Simulation summary

Formula, Case, Functional, Remark, Result
*AlH3F → *AlH2F + *H on Al3Ta(110) (Al-terminated), -, rev-vdW-DF2, this method puts whole depositions too far uphill, "surface reaction energy ΔE, each adsorbate in its own cell 0.07 eV"
"hydroxylated wurtzite ZnO(0001), with 5.6 bridging OH per nm²", "etch step *Zn + *OH + HBr(g) → *Zn-Br + H2O(g) (HBr turning OH into H2O), 1.08 nm² cell", rev-vdW-DF2//r2SCAN+rVV10, not checked against measurements; the polar slab has an unscreened field, reaction energy ΔE_r (free reactants → free products) -1.16 eV; reaction energy from separated reactants to separated products at the most favorable site found -1.38 eV; ΔE (separated reactants → adsorbed products) -2.20 eV
*MoO2 → *MoO + *O on Mo3Si(110) (Si-terminated), -, optB88-vdW//rev-vdW-DF2, this method puts whole depositions too far uphill, "surface reaction energy ΔE, each adsorbate in its own cell 0.82 eV"
the reaction cyclo[C(CHCH)CHCHCHCHCH]* + O* → cyclo[C(CHC)CHCHCHCHCH]* + OH* on Ru(10-11), -, RPBE//rev-vdW-DF2, not checked against measurements, "surface reaction energy ΔE, each adsorbate in its own cell 0.26 eV"
MoF* dissociation to Mo* and F* on the Mo(110) surface, -, r2SCAN+rVV10//rev-vdW-DF2, this method puts whole depositions too far uphill, "surface reaction energy ΔE, each adsorbate in its own cell 0.12 eV"
otherwise H-covered Ge(001)-2×1 under +1.5% in-plane strain, "reaction Cl* + H* → HCl(g) (recombinative desorption; both atoms leave one Ge atom) with both atoms from the first of two neighbouring top atoms that aren't dimerised (GeH-Cl and GeH-H), 2.64 nm² cell", ωB97M-V//r2SCAN+rVV10 with a CCSD(T) cluster correction, not checked against measurements, "net reaction energy to the desorbed, separated products 1.65 eV; ΔE_rxn (adsorbed products, before desorption) 1.46 eV; desorption energy of the gaseous product 0.19 eV"
WOF4* + B* → WOF3* + BF* step on the (110) surface of W, -, r2SCAN+rVV10//rev-vdW-DF2, this method puts whole depositions too far uphill, "surface reaction energy ΔE, each adsorbate in its own cell -1.08 eV"
clean (111) facet of Cu, "reaction Hf(NO3)4 → HfN4O12* (with its ring open) at a full inhibitor layer of butanethiol (bound by BuSH → C4H9S* + ½ H2; 6.1 per nm²), less one molecule per cell,, 1.48 nm² cell", r2SCAN+rVV10, "not checked against measurements; the inhibitors move aside, over an unknown barrier", "final-state energy with products adsorbed, relative to reactants at infinite separation -1.21 eV"
splitting of adsorbed RhF into rhodium and fluorine adatoms on the (111) face of rhodium already covered with 6.0 nitrogen atoms per square nanometer, 1.01 nm² cell, rev-vdW-DF2, this method puts whole depositions too far uphill; the layer has a lower arrangement that the search missed, "surface reaction energy ΔE, each adsorbate in its own cell 0.39 eV"
the reaction CH3OH* → CH2OH* + H* on Ru/Si-terminated CsCl-type RuSi(110), -, RPBE//rev-vdW-DF2, not checked against measurements, "surface reaction energy ΔE, each adsorbate in its own cell 0.76 eV"
CH3N(C)CH2CH2NCH* → CH3N(C)CH2CH2N* + CH* on Al/Ni-terminated NiAl(110), -, r2SCAN+rVV10//rev-vdW-DF2, not checked against measurements, "surface reaction energy ΔE, each adsorbate in its own cell -0.30 eV"
clean Si(100) p(2×2) with asymmetric dimers, "etch step (*Si)2(*SiCl)SiCl → the surface without it + SiCl2(g) (SiCl2 leaving, with its neighbour's Cl; once the site has reacted with 1 Cl2), 1.18 nm² cell", rev-vdW-DF2//r2SCAN+rVV10, not checked against measurements; for the first to leave a perfect terrace; it's only for a move to another site, surface reaction energy before product desorption 2.40 eV
bare TiN(100) slab, "reaction AlMe3 → C3H8Al* + H* (by C-H scission, on the surface's metal atoms; AlMe3 = trimethylaluminium), 1.16 nm² cell", r2SCAN+rVV10, not checked against measurements, "final-state energy with products adsorbed, relative to reactants at infinite separation -1.03 eV"
the reaction SiClI2* → SiClI* + I* on Ni/Si-terminated NiSi(111), -, r2SCAN+rVV10//rev-vdW-DF2, not checked against measurements; the surface itself rearranges; a bond is so stretched that an adsorbate may be little more than its pieces, "surface reaction energy ΔE, each adsorbate in its own cell -1.05 eV"
non-crystalline Al2O3 with 7.2 surface OH groups per square nanometer, "reaction O-H* + AlMe2(OiPr) → O-AlMe(OiPr)* + CH4 (AlMe2(OiPr) = isopropoxodimethylaluminium) at a full inhibitor layer of aniline (bound by aniline + OH* → C6H6N* + H2O; 4.5 per nm²), less one molecule per cell,, 1.11 nm² cell", HSE06-D3(BJ)//r2SCAN+rVV10, not checked against measurements; one patch of a glass that a learned potential made; other bonds change too; the slab has a lower form, "final-state energy with products adsorbed, relative to reactants at infinite separation -1.39 eV; net reaction energy with reactants and products at infinite separation -2.53 eV"
amorphous Si3N4, "reaction Si-N + HF → Si-F + H-N of one molecule with one Si-N bond, at one 1.66 Å bond picked for a low product, with the attacked Si bonded to 4 N, and the leaving N to 2 Si at an angle of 113° to the bond", PBE0-D3(BJ) on r2SCAN+rVV10 geometries, the same calculation in r2SCAN+rVV10 missed its lab check on reaction energies; a learned potential made the glass; the molecule splits at another bond first; the attacked bond doesn't fully break, "energy of reaction from the separated gas molecule and glass, negative when energetically favored -1.94 eV"
the reaction PtCl(CO)2* → PtCl(CO)* + CO* on Si-terminated PtSi(011) (axes b < a < c), -, RPBE//rev-vdW-DF2, this method puts whole depositions too far uphill; a bond is so stretched that an adsorbate may be little more than its pieces, "surface reaction energy ΔE, each adsorbate in its own cell -0.64 eV"
organosilicate glass (SiCOH) with CH3/Si = 2/3 (Si27C18O45H54 model), "reaction Si-O + CH3OH → Si-OCH3 + H-O of one molecule with one Si-O bond, at one 1.63 Å bond picked for a low transition state, with the attacked Si bonded to 4 O, and the leaving O to 2 Si at an angle of 134° to the bond", r2SCAN on r2SCAN+rVV10 geometries, the same calculation in r2SCAN+rVV10 missed its lab check on reaction energies; the glass is a bond-switching model, "energy of reaction from the separated gas molecule and glass, negative when energetically favored -0.19 eV"
splitting of AlH2(N(CH3)2)* into AlH2* and N(CH3)2* on the Al/Sc termination of Al3Sc(111), -, r2SCAN+rVV10//rev-vdW-DF2, this method puts whole depositions too far uphill, "surface reaction energy ΔE, each adsorbate in its own cell 0.29 eV"
reaction Al(CH3)3* + IrF6* → Al(CH3)3F* + IrF5* on the Al/Ir-terminated IrAl(110) surface, -, rev-vdW-DF2, this method puts whole depositions too far uphill; a bond is so stretched that an adsorbate may be little more than its pieces; the surface itself rearranges, "surface reaction energy ΔE, each adsorbate in its own cell -2.87 eV"
decomposition of chemisorbed or physisorbed SiF2I2 to surface-bound SiFI2 and F on Co/Si-terminated CoSi(100), -, rev-vdW-DF2, not checked against measurements, "surface reaction energy ΔE, each adsorbate in its own cell -1.09 eV"
"amorphous Si2N2O with 1.7 NH2, 3.4 OH and 3.4 NH per nm²", "etch step (*NH)2(*O)SiF + HF(g) + H2O(g) → (*NH)(*O)SiF2 + *NH2 + H2O(g) (HF breaking the Si-N back bond, with H2O as the proton's relay), at the Si that starts bonded to F at 1.59, O at 1.64, N at 1.69 and N at 1.71 Å, whose 1.71 Å bond breaks, 1.18 nm² cell", rev-vdW-DF2//r2SCAN+rVV10, "not checked against measurements; its edge-sharing tetrahedra may be unusually reactive; one patch of a glass that a learned potential made; one site of one small amorphous model; the surface is metastable, as it has a lower form", reaction energy ΔE_r (free reactants → free products) -1.15 eV; ΔE (separated reactants → adsorbed products) -1.66 eV; desorption energy of the gas-phase product 0.52 eV
low-k organosilicate glass (SiCOH) with a 1:3 CH3:Si ratio (Si30C10O55H30 supercell), "reaction Si-CH3 + H2 → Si-H + CH4 of one molecule with one Si-CH3 bond, at one 1.84 Å bond picked for a low transition state, with the attacked Si bonded to 3 O and 1 C, and the leaving C to 3 H and 1 Si at angles of 109°, 110° and 115° to the bond", PBE0-D3(BJ) on r2SCAN+rVV10 geometries, the same calculation in r2SCAN+rVV10 missed its lab check on reaction energies; the glass is a bond-switching model, "reaction energy (relative to the gas-phase molecule and pristine glass, by-product in the gas phase, negative if exothermic) -0.15 eV"
"methylated a-SiO2 slab modeling SiOCH, bearing 2.8 Si-CH3 groups and 1.4 OH groups per nm²", "reaction O-H* + AlHMe2 → O-AlHMe* + CH4 (AlHMe2 = hydridodimethylaluminium), 1.45 nm² cell", ωB97M-V//r2SCAN+rVV10, not checked against measurements; one patch of a glass that a learned potential made; the slab may have a lower form, "final-state energy with products adsorbed, relative to reactants at infinite separation -2.29 eV; net reaction energy with reactants and products at infinite separation -2.08 eV; desorption energy of the gaseous by-product 0.21 eV"